baddeleyite-type HfO2, Ag_Hf, charge -2, spin 1/2, about C1 symmetry, nucleus: O with 4 Hf at 2.10 to 2.27 Å, 4.47 Å from the atom with the most spin by DFT-HSE06 → a_iso(¹⁷O) -4.93 MHz, ¹⁷O dipolar hyperfine coupling T (A∥ = a_iso + 2T) -2.18 MHz, CQ(¹⁷O) -0.68 MHz, electric field gradient asymmetry parameter 0.39, Voronoi atomic spin population ρ 0.012 electrons, s-projected spin magnetization within the atom's PAW sphere 0.001 electrons
α-Al2O3 [R-3c], Ca on Al's site next to Ge on Al's site, charge +1, spin 1/2, about C1 symmetry, nucleus: O with 4 Al at 1.87 to 2.18 Å and 1 O at 2.12 Å, with the most spin by PBEsol on HSE06 geometries → a_iso(¹⁷O) -35.7 MHz, ¹⁷O dipolar hyperfine coupling T (A∥ = a_iso + 2T) -63.9 MHz, CQ(¹⁷O) -6.08 MHz, Voronoi atomic spin population ρ 0.397 electrons
monoclinic ZrO2, nearest-neighbor Cl_O–F_O pair, charge +1, spin 1/2, on the O site with 3 Zr at a mean 2.09 Å and the O site with 3 Zr at a mean 2.09 Å, about C1 symmetry, nucleus: O with 4 Zr at 2.11 to 2.29 Å, 2.11 Å from the atom with the most spin by DFT-HSE06 → a_iso(¹⁷O) 1.30 MHz, ¹⁷O dipolar hyperfine coupling T (A∥ = a_iso + 2T) -7.78 MHz, CQ(¹⁷O) -0.56 MHz, electric field gradient asymmetry parameter 0.68, Voronoi atomic spin population ρ 0.077 electrons, l = 1 component of the spin population in the atom's PAW sphere 0.020 electrons